monoclinic Na(NH<sub>3</sub>)I (Cc, #9) by rev-vdW-DF2 -> net moment 0.00 μB/atom